Computed values

Ti adatom on θ-TaN(0001) with 1 ML NH at the next N sites / rev-vdW-DF2 (remark: an idealized termination) / minimum adatom–H distance at the TS of the lowest-barrier hop 1.80 angstrom / z_TS − z_top(clean) for the lowest-barrier hop 0.24 angstrom / q_Bader at the saddle point of the easiest hop 1.74 e / absolute Hirshfeld spin moment of the adatom at the saddle point of the easiest hop 0.00 μB